First-principles data

When 180° domain wall on (010) in ferroelectric orthorhombic Pca2_1 HfO₂ with Si substituted for Hf at the wall (tetragonal pattern kept, polar layers in register, -2% biaxial strain transverse to the polar axis, charge 0, defect at (0, 0, 0) (non-polar parent cell), 1 defect per 52 Å² of wall) is calculated with LDA on r²SCAN+rVV10 geometries (remark: not checked against measurements), the defect energy offset between the two domains, magnitude is 0.002 eV. We ran PBEsol on r²SCAN+rVV10 geometries on N in place of O at the 180° domain wall on (010) in polar orthorhombic (Pca21) Hf0.5Zr0.5O2 (with the tetragonal pattern kept and the polar layers in register, cations ordered in planes that alternate along c, at -1% biaxial strain across the polar axis, charge -1, defect at (0.25, 0.75, 0.25) of the non-polar parent's cell, 3-fold O site, one defect per 53 Å² of wall) (remark: not checked against measurements; uncorrected for its images' field, which can attract the wall) and found that its defect energy offset between the two domains, magnitude is 0.032 eV.